Simulation summary

Task: estimate the r2SCAN+rVV10 result for O2 on dehydrated amorphous SiO2 with strained, exposed Si and 1.4 free OH/nm² (associative (non-dissociative) adsorption at 0.69 nm⁻²) (remark: one small patch, and a learned potential made the glass; the surface is metastable, as it has a lower form).
Answer: shortest nonbonded distance from adsorbate O to surface O 2.91 Å and largest change in O-O bond length on adsorption 0.001 Å